Crystal, System, Method, Remark, Result
(CH3)3CNH(ads) on β-Mo2N(001) (Mo/N-term.), -, rev-vdW-DF2, -, net Bader charge on the adsorbate -0.47 e; work function change on adsorption (one adsorbate per 1.08 nm²) -0.70 eV; highest harmonic wavenumber of the adsorbate 3334 cm-1
MoO2Cl2(a) → MoOCl2(a) + O(a) on the Mo(110) surface with a preadsorbed zinc density of 14.3 atoms/nm², A = 1.12 nm², RPBE//rev-vdW-DF2, -, "activation barrier from the adsorbed reactant 1.44 eV; energy of the transition state relative to the gas-phase reactant 1.48 eV; energy of the transition state less that on the clean surface, both relative to the gas 4.28 eV"
reaction NO* → N* + O* on Si-terminated ZrSi2(021) (axes c < a < b), -, rev-vdW-DF2, not checked against measurements; the surface itself rearranges, reaction energy (each species adsorbed separately) -3.23 eV
single H2 molecule in an interstitial position in amorphous 1:1 In-Zn oxide, -, HISS, a learned potential made the glass; not checked against measurements, "standard deviation over sites beside voids of the lowest single-hop barrier (charge 0, from H2 to one H on metal and a hydroxyl) 0.18 eV; standard deviation over sites beside voids of the lowest single-hop barrier (charge 0, H2 moves to another place) 0.28 eV"